Simulation summary

When TiSi2O6 [C2] is calculated with r2SCAN+rVV10, the calculated density is 2.69 g/cm3, the E_hull (compound itself excluded from the hull) is 70 meV per atom and the E_coh per atom is 6.61 eV per atom.
When LaPr3Co8Sb8 [P4/mmm] is calculated with DFT-r2SCAN, the calculated density is 8.22 g/cm3, the E_hull (compound itself excluded from the hull) is 170 meV per atom and the total DOS at the Fermi energy is 0.39 per eV per atom.
We ran DFT-r2SCAN on Sc4Te2Se [R-3m] and found that its calculated density is 4.98 g/cm3, its E_hull (compound itself excluded from the hull) is 132 meV per atom, its E_coh per atom is 4.50 eV per atom and its total DOS at the Fermi energy is 0.78 per eV per atom.
We ran DFT-r2SCAN on Cd2Ta2O7 [Fd-3m] and found that its calculated density is 8.27 g/cm3, its E_hull (compound itself excluded from the hull) is -27 meV per atom and its E_coh per atom is 5.92 eV per atom.
When Sc4AuGa3 [Pm] is calculated with r2SCAN+rVV10, the calculated density is 6.20 g/cm3, the E_hull (compound itself excluded from the hull) is 20 meV per atom, the E_coh per atom is 4.43 eV per atom and the total DOS at the Fermi energy is 0.60 per eV per atom.
We ran DFT-r2SCAN on Ca4Hf4O11 [Pm] and found that its calculated density is 6.86 g/cm3, its E_hull (compound itself excluded from the hull) is 68 meV per atom and its E_coh per atom is 6.89 eV per atom.
When Mn3SiC [Cmcm] is calculated with DFT-r2SCAN, the calculated density is 6.23 g/cm3, the E_hull (compound itself excluded from the hull) is 0 meV per atom, the E_coh per atom is 4.62 eV per atom and the total DOS at the Fermi energy is 0.36 per eV per atom.
When Fe5B3 [I4/mcm] is calculated with DFT-r2SCAN, the calculated density is 7.22 g/cm3, the E_hull (compound itself excluded from the hull) is 12 meV per atom, the E_coh per atom is 5.48 eV per atom and the total DOS at the Fermi energy is 0.46 per eV per atom.
We ran DFT-r2SCAN on Rh2Pd13 [P-1] and found that its calculated density is 11.81 g/cm3, its E_hull (compound itself excluded from the hull) is 22 meV per atom, its E_coh per atom is 4.25 eV per atom and its total DOS at the Fermi energy is 0.97 per eV per atom.
When Fe2Co2Al [R-3m] is calculated with r2SCAN+rVV10, the calculated density is 7.40 g/cm3, the E_hull (compound itself excluded from the hull) is 42 meV per atom, the E_coh per atom is 4.99 eV per atom and the total DOS at the Fermi energy is 0.40 per eV per atom.
We ran DFT-r2SCAN on La2Pd3In4 [Pnma] and found that its calculated density is 8.47 g/cm3, its E_hull (compound itself excluded from the hull) is -12 meV per atom, its E_coh per atom is 4.11 eV per atom and its total DOS at the Fermi energy is 0.43 per eV per atom.
We ran r2SCAN+rVV10 on Nb3MoSe8 [Pm] and found that its calculated density is 6.37 g/cm3, its E_hull (compound itself excluded from the hull) is 12 meV per atom, its E_coh per atom is 4.93 eV per atom and its total DOS at the Fermi energy is 0.14 per eV per atom.